Simulation summary

## wurtzite GaN (space group P63mc), F on N's site next to Li on Ga's site, charge 0, Cs symmetry
HSE06 at r²SCAN's lattice results
mean bond length d_Li–N from the defect Li to its 3 nearest N atoms (72-atom host supercell, 1×1×1 k-mesh): 1.977 angstrom
mean bond length d_F–Ga from the defect F to its 3 nearest Ga atoms (72-atom host supercell, 1×1×1 k-mesh): 2.142 angstrom